When the band of the bend of OH bonded to Si (mixed with the Si-O stretch of OH bonded to Si; motion of the slab's own bonds; one mode per cell) at the reacting site before the step O-SiMe3* + SiH2Cl2 → O-SiH2Cl* + SiMe3Cl (earlier: SiMe3(NMe2) binds at O-H and loses NMe2 as HNMe2) on hydroxylated α-cristobalite SiO2(101) (single silanols, 4.9 OH/nm²) (computational cell 1.6 nm² in area) is calculated with GGA-PBEsol (remark: not checked against measurements), the integrated IR absorption intensity per cell, polarised along the surface normal is 5.2 km/mol.
We ran ωB97X-D3(BJ) on vapor-phase HI addition to CrO2Cl2 producing CrO(OH)Cl2I and found that its atomic charge of Cr in the first reactant from Hirshfeld population analysis is 0.70 e, its H–I interatomic distance for the bond undergoing reaction in the second reactant is 1.61 Å and its Mayer's bond order for the reacting hydrogen-iodine bond in the second-listed reactant is 0.99.
We ran r²SCAN on HSE06 geometries on an indium dopant on a gallium site paired with a gallium vacancy defect in α-gallium(III) nitride (charge -2, spin 1/2, about Cs symmetry, nucleus: Ga with 4 N at 1.94 to 1.95 Å, 4.4 Å from the atom with the most spin, mean of 2 alike) and found that its ⁶⁹Ga quadrupole coupling constant is 2.62 MHz and its atomic spin population (Voronoi partitioning) is 0.001 electrons.
We ran r²SCAN-D4/SMD//B3LYP-D4 on the aqueous cleavage of the Si-O bond of Si(OH)2F-OSiH3 (a cluster model of SiO2) by F⁻ (4 further explicit waters, etchant at 1 mol/L, associative path) (remark: this method missed its lab check; the change with temperature is unreliable) and found that its log₁₀(k_TST/s⁻¹) per bond (80 °C, [etchant] = 1 M) is 4.5.
When the product complex of the gas-phase ligand exchange VCl4 + BH3 → VHCl3 + BH2Cl (doublet) is calculated with ωB97X-D3(BJ), the V–Cl distance (bond broken in the reaction) is 2.63 Å, the Mayer bond order of the V–Cl bond broken in the reaction is 0.32, the B–H distance (bond broken in the reaction) is 1.28 Å, the Mayer bond order of the B–H bond broken in the reaction is 0.63, the V-H bond distance (bond that forms during the reaction) is 1.83 Å and the MBO of the V–H bond that forms in the reaction is 0.33.
When a carbon dopant on a boron site paired with a nitrogen-on-boron antisite in hexagonal boron nitride (at the measured lattice, charge -1, C1 symmetry, local vibrational mode: the only one, mainly a stretch of N-C) is calculated with RPBE (remark: the structure may be metastable in r2SCAN; may lie within the host's longitudinal optical band), the ω_harm is 1552 cm⁻¹.
When a zero-bias junction of FE Hf0.5Zr0.5O2(001) (Pca2_1) with O-terminated IrO2(100) on both sides (8 cation planes thick, ordered alloy, rutile IrO2 strained to fit the film, abrupt single-domain model, polarization counted from cubic fluorite, with 1/2 O removed for each outermost cation at its top interface, polarized away from the top interface, planes counted from the interface that the polarization points away from) is calculated with r²SCAN+rVV10 (remark: not checked against measurements), the layer-resolved density of states at EF for cation layer 1 is 0.053 per eV per cation, the layer-resolved density of states at EF for cation layer 2 is 0.0028 per eV per cation, the layer-resolved density of states at EF for cation layer 3 is 0.00018 per eV per cation, the layer-resolved density of states at EF for cation layer 4 is 1.4e-05 per eV per cation, the layer-resolved density of states at EF for cation layer 5 is 1.3e-05 per eV per cation and the layer-resolved density of states at EF for cation layer 6 is 0.00016 per eV per cation.
We ran HSE06-D3(BJ)//r²SCAN+rVV10 on the etch step H2O2(g) → H2O (near the surface, with no covalent bond to it) + O (on the site's neighbour Si and a further Si), with the surface's Si-Si and As-Si parted (the first reaction of H2O2 near the Si-Si back bond of (*Si)2(*SiH)SiH; doped with As; As in place of a subsurface Si, two bonds from the site) on Si(100)-(2×1), with one H on each dimer atom (1.18 nm² cell) (remark: for very heavy doping, and the dopant's effect is uncertain by about 0.1 eV; its k-points omit Γ, so the gap may be too wide) and found that its calculated band gap of the thin slab with adsorbed products, including surface states is 1.00 eV.